Compound, Symmetry, System, Functional, Result
WMoS4, -, sheet, r2SCAN meta-GGA, a-axis lattice constant 3.183 Å; b lattice parameter 11.03 Å; average nearest-neighbor distance ⟨dNN⟩ 2.406 Å; thickness between the outermost atoms 3.117 Å; minimum first-shell coordination distance d_min of W 2.401 Å; distance from tungsten to the furthest atom in its first coordination sphere 2.411 Å
TaScC2, "P6_3/mmc, no. 194", -, GGA-PBE, a-axis lattice constant 3.226 Å; cell length c 10.45 Å; mass density 8.812 g/cm3; average nearest-neighbor distance ⟨dNN⟩ 2.256 Å; minimum first-shell coordination distance d_min of Sc 2.315 Å; distance from scandium to the furthest atom in its first coordination sphere 2.315 Å
YScGaN3, P3m1, -, GGA-PBE, a-axis lattice constant 3.268 Å; cell length c 7.777 Å; mass density 5.670 g/cm3; average nearest-neighbor distance ⟨dNN⟩ 2.265 Å
Pb2STe, "P4/mmm, no. 123", -, GGA-PBE, a-axis lattice constant 4.463 Å; cell length c 6.317 Å; mass density 7.575 g/cm3; average nearest-neighbor distance ⟨dNN⟩ 3.156 Å